Simulation summary

With GGA-PBEsol, we obtain for Rh2CoAl3 intermetallic in P-3m1 an enthalpy of formation of -0.91 eV atom⁻¹. With HSE06, we obtain for GaAl3BAs5 in R3m (-1.5% (0001) biaxial strain) a relative change in the (0001) interplanar spacing of 0.689 %.